Computed values

Crystal; Symmetry; Case; Method; Remark; Result
ordered Cs₂Te₀.₅Se₀.₅; P4/mmm, no. 123; -; PET-OMAD-S (machine-learned potential); without LO-TO splitting; ω_max(Γ) 89 cm^-1
BeHg₃Te₄; I-42m, no. 121; -; PET-OMAD-S (machine-learned potential); -; atomic volume 30.8 Å³/atom
VTi₃Si₂Ge₂; Pm, no. 6; on the lattice of ZrTi3Si2Ge2; rMS-RPBEl; -; density of states N(E) averaged over approximately E_F ± 0.2 eV 0.632 states/eV per atom
Mo₂RuNi; Pmm2, no. 25; -; optB86b-vdW; -; formation energy per atom 0.02 eV per atom
In2Ga2SSe3; Pm; -; optB86b-vdW; -; calculated lowest direct bandgap 0.646 eV
ordered In₀.₂Al₀.₈As₀.₆P₀.₄; Imm2, no. 44; -; PET-OMAD-S (machine-learned potential); without LO-TO splitting; ω_max(Γ) 428 cm^-1
ordered Zn₀.₅Cd₀.₅Te; Pmc2₁, no. 26; -; optB88-vdW; -; calculated E_g 0.74 eV
LaBrI₂; Cmcm, no. 63; -; rVV10; -; "hole effective mass (harmonic mean over directions) 0.679 m_e; isotropic shear modulus μ (Hill approximation) 9.94 GPa; VRH Young's modulus 25.95 GPa; Hill-averaged Poisson ratio 0.305"
ordered In₀.₅Ga₀.₅As₀.₇₅Sb₀.₂₅; P3m1, no. 156; +1% biaxial strain in the (0001) plane; r²SCAN; -; "unit-cell edge length a 4.271 Å; c lattice constant 13.99 Å; ρ_calc 5.377 g/cc; average nearest-neighbor distance 2.561 Å; minimum first-shell coordination distance d_min of As 2.474 Å; longest As bond length in the first coordination shell 2.634 Å"
HgZn3Se2Te2; P3m1; +1.5% uniaxial strain along [11-20]; r²SCAN; -; lowest zone-center optical phonon frequency (negative if imaginary) 21.06 cm^-1
SrLaAg2Sn2; P-3m1; -; SevenNet-l3i5 (machine-learned potential); -; formation energy per atom -0.58 eV per atom
CaAlAsO; P6₃mc, no. 186; -; HSE; -; formation energy per atom -1.99 eV per atom
ordered Sn₀.₄Si₀.₁Ge₀.₅; Imm2, no. 44; -3% biaxial strain in the (010) plane, other dimensions held; GGA-PBEsol; without LO-TO splitting; ω_max(Γ) 370 cm^-1
Ag2GeTe2S; Cmc21; at 3 GPa; r²SCAN; -; atomic volume 26.4 Å³/atom
TaW₂Mo₂C₅; P3m1, no. 156; -; MACE-MPA-0 (machine-learned potential); without LO-TO splitting; ω_max(Γ) 621 cm^-1
La2C2P4ClF; Pm; -; r2SCAN+SOC; doubtful: the gap is so narrow that the bands may be inverted; hole effective mass (harmonic mean over directions) 0.301 m_e
VAs₄; C2/c, no. 15; -; HSE; -; atomic volume 18.9 Å³/atom
MgCdZn2S4; R3m; -; SevenNet-l3i5 (machine-learned potential); without LO-TO splitting; ω_max(Γ) 362 cm^-1
Rb₂AuCuTe₂; C2/m, no. 12; -; GGA-PBEsol; -; formation energy per atom -0.56 eV per atom
Cd₂Mg₄S₅O; Cm, no. 8; -; r²SCAN; -; "mean interatomic distance between oxygen and its 4 nearest neighbouring atoms 2.138 Å; mean interatomic distance between sulfur and its 4 nearest neighbouring atoms 2.472 Å"
Ru₆ZnSi; P4/mmm, no. 123; -; HISS; -; calculated E_g 0.00 eV
AgCu₂Pt; I-4m2, no. 119; -; PET-OMat-S (machine-learned potential); -; atomic volume 14.3 Å³/atom
CaLaRu₂Sn₂; P4mm, no. 99; +4.5% biaxial strain in the (001) plane; r2SCAN+SOC; -; atomic volume 26.1 Å³/atom
ordered Ga₀.₅Al₀.₅P₀.₂₅Sb₀.₅As₀.₂₅; C2, no. 5; -; HSE; -; atomic volume 25.1 Å³/atom
LiAgSe; P6₃/mmc, no. 194; -; HSE; -; atomic volume 19.5 Å³/atom
WMo2O8; P-3m1; +3% biaxial strain in the (0001) plane; rVV10; -; lowest zone-center optical phonon frequency (negative if imaginary) 71.11 cm^-1
ZrNi₄Sn; F-43m, no. 216; -; LDA; -; density of states N(E) averaged over approximately E_F ± 0.2 eV 0.990 states/eV per atom
In₂Al₄N₅As; Cm, no. 8; -; SOGGA11; -; atomic volume 13.6 Å³/atom
Zr₂PbGeS₆Se₂; Cm, no. 8; at 4.5 GPa; r2SCAN+D3(BJ); -; lowest zone-center optical phonon frequency (negative if imaginary) 43.16 cm^-1
beta-BaZrP₂O₈; -; -; MS-PBEl; -; formation energy per atom -2.86 eV per atom
Nb₂RhSi₂; P4/mbm, no. 127; -; r²SCAN; -; atomic volume 14.9 Å³/atom
Ti₂MoRu; Fm-3m, no. 225; -; GGA-PBEsol; -; "C44 57.29 GPa; directionally averaged bare plasma frequency 7.294 eV; product of resistivity and electron mean free path, averaged over directions 5.855 10⁻¹⁶ Ω m²; Hill-averaged Poisson ratio 0.344; longitudinal wave speed c_L in a polycrystal 6.077 km s⁻¹; transverse sound velocity v_t of the polycrystalline aggregate 2.966 km s⁻¹"